Computed values

With MACE-MPA-0 (machine-learned potential), we obtain for BaPbTiSnO6 (space group Pm) a ΔEf of -2.39 eV/atom.
With GGA-PBE, we obtain for HfZr₄Nb₂N₇ (space group C2/m) a ΔEf of -1.56 eV/atom.
Calculations on Ni2Ga3 (space group P-3m1) with GGA-PBE yield a ΔEf of -0.41 eV/atom.
With MACE-MPA-0 (machine-learned potential), we obtain for Zn₂HfGeO₆ (space group R3) a ΔEf of -2.22 eV/atom.
Calculations on Sr₅CaNb₂O₈ (space group I4/mmm) with GGA-PBEsol yield a ΔEf of -2.27 eV/atom.
With GGA-PBEsol, we obtain for NbWS₂Se₂ (space group Pm) (remark: doubtful: it includes the strain energy of another functional's geometry) a ΔEf of -0.91 eV/atom.
Calculations on MnTe₂ (manganese ditelluride) (space group Pa3̄) with GGA-PBE yield a ΔEf of -0.11 eV/atom. As measured, it has a formation enthalpy of -30 kcal/mol (298 K).
With PET-MAD-S 1.6 (machine-learned potential), we obtain for NbSe₂ (niobium diselenide) (space group P6₃/mmc) (remark: doubtful: it includes the strain energy of another functional's geometry) a ΔEf of -0.97 eV/atom.
With GGA-PBE, we obtain for Ta₃VO₈ (space group C222) (remark: doubtful) a ΔEf of -2.62 eV/atom.
Calculations on KNaTe (space group Pnma) with GGA-PBEsol (remark: doubtful: it includes the strain energy of another functional's geometry) yield a ΔEf of -0.98 eV/atom.
With GGA-PBEsol, we obtain for Sr₄Li₄AlSn₃ (space group P3m1) a ΔEf of -0.45 eV/atom.
Calculations on CoCuAl (space group I4mm) with PET-OMat-S (machine-learned potential) yield a ΔEf of -0.21 eV/atom.